Simulation summary

formula & symmetry & theory & mean atomic volume [Å³ per atom] \\
\hline
KHgSb & P6$_3$/mmc & r²SCAN & 34.6 \\
Cu2HgSiSe3S & Cm & r²SCAN & 21.6 \\